Al2TeO6 (P-31m) by DFT-r2SCAN -> clamped-ion dielectric permittivity ε(∞) 3.73, min ω_opt(Γ) 270 cm^-1, maximum phonon frequency ω_max at Γ (with NAC) 856 cm^-1, average polar-mode frequency ⟨ω⟩ 393 cm^-1
SiB2O5 (C2) by DFT-r2SCAN -> clamped-ion dielectric permittivity ε(∞) 2.12
Zr2O3(CNO)2 (P-1) by DFT-r2SCAN -> clamped-ion dielectric permittivity ε(∞) 3.44
potassium orthotungstate (C2/m) by DFT-r2SCAN -> clamped-ion dielectric permittivity ε(∞) 2.53, lowest optic-mode frequency ω_opt,min 36 cm^-1, maximum phonon frequency ω_max at Γ (with NAC) 942 cm^-1, ν(K) for oscillation in unison with its own images 131 cm^-1
Ca4Ti3GeO12 (P2_1/c) by DFT-r2SCAN -> clamped-ion dielectric permittivity ε(∞) 5.17, min ω_opt(Γ) 110 cm^-1, maximum phonon frequency ω_max at Γ (with NAC) 822 cm^-1, average polar-mode frequency ⟨ω⟩ 161 cm^-1
diboron trioxide-II by DFT-r2SCAN -> clamped-ion dielectric permittivity ε(∞) 2.90
Lu2Mo3O12 (Pbcn) by DFT-r2SCAN -> clamped-ion dielectric permittivity ε(∞) 2.91, min ω_opt(Γ) 29 cm^-1, maximum phonon frequency ω_max at Γ (with NAC) 996 cm^-1
NaNbO2 (P63/mmc) by DFT-HSE06 -> clamped-ion dielectric permittivity ε(∞) 7.59, min ω_opt(Γ) 77 cm^-1, maximum phonon frequency ω_max at Γ (with NAC) 721 cm^-1
Nd2Ti2O7 (P21/c) by DFT-r2SCAN -> clamped-ion dielectric permittivity ε(∞) 5.18, min ω_opt(Γ) -9 cm^-1, maximum phonon frequency ω_max at Γ (with NAC) 806 cm^-1
Sr3Zn3As4 (I-43d) by DFT-r2SCAN -> clamped-ion dielectric permittivity ε(∞) 14.90
AcScO3 (Pnma) by DFT-r2SCAN -> clamped-ion dielectric permittivity ε(∞) 4.51, min ω_opt(Γ) 68 cm^-1, maximum phonon frequency ω_max at Γ (with NAC) 682 cm^-1, average polar-mode frequency ⟨ω⟩ 163 cm^-1
TlScO2 (R-3m) by DFT-r2SCAN -> clamped-ion dielectric permittivity ε(∞) 7.92, min ω_opt(Γ) 21 cm^-1, maximum phonon frequency ω_max at Γ (with NAC) 578 cm^-1